B2GP-PLYP-D3(BJ)//ωB97X-D3(BJ) run on gas-phase dissociative ionization e⁻ + SiH3(CH2tBu) → SiH2(CH2tBu) + H⁺ + 2 e⁻ (remark: not checked against measurements) finished: thermochemical threshold energy at 0 K = 17.40 eV
ωB97M-V//ωB97X-D3(BJ) run on gas-phase DI process e⁻ + Sn(SH)₄ → 2e⁻ + Sn(SH)₃⁺ + SH (remark: not checked against measurements) finished: thermochemical threshold energy at 0 K = 10.08 eV